At the r2SCAN level, the (100) face of MgCuP (Pnma, orthorhombic) (terminated by Mg over Cu, from the bulk band edges) shows an ionisation energy of 2.67 eV.